DFT results

Cd4Mg3S6Se (R3m) was studied in DFT-PBEsol, where its mean electron effective mass equals 0.17 m_e. Within DFT-PBEsol, BeTe (F-43m) is found to have a mean electron effective mass of 0.33 m_e. Within MVS, Ge4RuP4 (P1) (ε = -2.25% along [100], all other strain components zero) is found to have a mean electron effective mass of 0.27 m_e. HgMg5Se4Te2 (P3m1) was studied in PBEsol+D3, where its mean electron effective mass equals 0.13 m_e. BNH5Br (Cmc21) was studied in HSE06+D3, where its mean electron effective mass equals 0.98 m_e. Within DFT-PBEsol, Pb3Cd2Se5 (R-3m) (remark: doubtful: the gap is so narrow that the bands may be inverted) is found to have a mean electron effective mass of 0.16 m_e. Within DFT-HSE06, Ag2MnF6 (C2/m) (remark: doubtful) is found to have a mean electron effective mass of 1.48 m_e. Within DFT-r2SCAN, Pb4MgS2Se3 (R-3m) is found to have a mean electron effective mass of 0.26 m_e. Cu2CdGeS3Se (Cm) was studied in DFT-HSE06, where its mean electron effective mass equals 0.16 m_e. B5AlN4P2 (R3) was studied in rSCAN, where its mean electron effective mass equals 0.68 m_e. Zn2Ti2SnO8 (C2/m) was studied in r2SCAN+rVV10, where its mean electron effective mass equals 1.17 m_e. Within r2SCAN+rVV10, Ge2ZrF8 (C2/m) (ε = +1% along [010], all other strain components zero) (remark: doubtful: differences from other cells or methods may come from unequal k-meshes, smearings or other settings) is found to have a mean electron effective mass of 1.84 m_e.